Computed values

Y4InN5 (space group I4/m, no. 87)
functional: r2SCAN
mass density: 6.27 g/cm^3
E_compound − E_competing phases: 48 meV atom⁻¹
crystal binding energy relative to isolated atoms: 5.82 eV per atom